DFT results

With MS2, we obtain for SnHfTi₂O₈ (P3m1, no. 156) (remark: doubtful: it includes the strain energy of another functional's geometry) an alloy formation enthalpy from the P3m1 parent compounds SnHf₃O₈ and SnTi₃O₈ of -0.191 meV atom⁻¹.